Al23LuB48 (R-3m) by PBEsol → theoretical energy gap 0.0 eV
Be3Zn4H4Te5 (P1) by r²SCAN+rVV10 → theoretical energy gap 2.4 eV
Os3FeMn (Cmcm) by r2SCAN → largest atom-resolved magnetic moment 2.98 μB
Be4SrO5 (Pmn21) by r2SCAN → formation energy from the elements -2.9 eV atom⁻¹